Compound & Symmetry & Case & Theory & Remark & Result & measured \\
\hline
IrAuIn$_4$ & No. 123 & - & r2SCAN & - & ΔE$_f$ -0.32 eV/atom & - \\
weberite-type Y$_3$TaO$_7$ & No. 20 & - & r2SCAN & - & ΔE$_f$ -3.71 eV/atom & - \\
HfBi2 & Pnnm & - & r²SCAN+rVV10, Reuss's bound at 300 K & - & Reuss-averaged bulk modulus B$_R$ at 300 K (r2SCAN+vdW) 75.7 GPa & - \\
TiTe$_5$ & No. 63 & - & r²SCAN+D4 & - & G-modulus 11 GPa; Young's modulus 28 GPa & - \\
Sc3AuO & Imma & temperature: 300 & Boltzmann equation in r²SCAN+rVV10 & without scattering by electrons; metallic, and in good metals electrons carry most of the heat; the lattice part leaves out scattering by electrons, so may be too high & average lattice thermal conductivity at 300 K (r2SCAN+rVV10) 5.7 W/(m·K); lattice thermal conductivity along the least conductive direction at 300 K (BTE, r2SCAN) 5.18 W/(m·K); κ$_L$,max/κ$_L$,min at 300 K (r2SCAN, BTE) 1.17 & - \\
ScNi$_2$Al & No. 225 & - & revTPSS & - & ΔE$_f$ -0.60 eV/atom & - \\
MgInF5 & C2/c & - & r2SCAN & - & atomic volume 13.0 Å^3/atom & - \\
GeAs$_4$O$_{12}$ & No. 60 & - & HSEsol & - & calculated minimum vertical gap between the valence and conduction bands 4.58 eV; density ρ 3.51 g/cm3; decomposition energy ΔE$_d$ (compound minus competing phases) 94 meV atom⁻¹ & - \\
Li4V7O12 & C2/m & - & r²SCAN+U & - & density ρ 4.37 g/cm3; decomposition energy ΔE$_d$ (compound minus competing phases) 22 meV atom⁻¹ & - \\
BaYCd$_4$ & No. 191 & - & linear response in r²SCAN & - & r2SCAN electron-phonon coupling strength 0.51 & - \\
LaRh$_5$Si$_2$ & No. 71 & - & r2SCAN & - & atomic volume 16.1 Å^3/atom & - \\
Rb$_2$OsO$_2$F$_4$ & No. 139 & (213) slab & r²SCAN+rVV10 & - & surface energy γ 0.24 J/m² & - \\
Zr$_2$Al$_4$C$_5$ & No. 166 & (0001) slab & r2SCAN & - & surface energy γ 1.19 J/m² & - \\
wurtzite-stannite Cu$_2$CdSiS$_4$ & - & - & an optimally tuned hybrid with spin-orbit coupling & - & calculated VBM–CBM gap 2.61 eV & band gap = 2.45 eV (wurtz-stannite, 300 K, indirect) \\
SrZnPF & No. 129 & - & HSE06 & - & HSE06 conduction-band complexity factor 1.7; m$_e$* (HSE06, lightest direction) 0.19 m₀; HSE06 electron effective mass along the heaviest direction 1.89 m₀; smallest HSE06 direct gap between the first and second conduction bands near the band edge 0.57 eV; assured electron Fermi-surface complexity factor N$_v$*K* at the HSE06 level 1.7; assured conduction-band density of states effective mass at the HSE06 level 0.39 m₀ & - \\
HoFe6Ga6 & Immm, No. 71 & - & r²SCAN+DMFT at 600 K with a fixed double counting & 4f levels left out & visible light transmittance of a 10 nm metal film (DMFT) 23 %; energy gap of the paramagnetic phase in the DMFT optical-response calculation 0.0 eV; DMFT optical conductivity integrated up to 0.5 eV, normalized to the band-structure value 67 %; α(5000 nm) from DMFT 25.6 per μm; DMFT-calculated reflectivity R at λ = 5000 nm 81 %; flat-surface solar absorptivity calculated by DMFT 42.1 % & - \\